We ran r²SCAN+rVV10 on monoclinic Sb2C4O5F12 (C2/c, monoclinic) and found that its first-neighbor distance r(C–O) is 1.25 angstrom, its first-neighbor distance r(C–F) is 1.32 angstrom, its first-neighbor distance r(Sb–F) is 1.85 angstrom and its first-neighbor distance r(Sb–O) is 1.91 angstrom. When triclinic C21H18Si (P-1, triclinic) is calculated with r²SCAN+rVV10 shifted to the HSE06 gap, the RI (long-wavelength limit) is 1.79, the electronic dielectric constant is 3.22, the real part of the complex refractive index at 589 nm is 1.84, the double refraction at long wavelengths is 0.205, the optical anisotropy Δn (589 nm) is 0.226 and the Abbe no. is 24.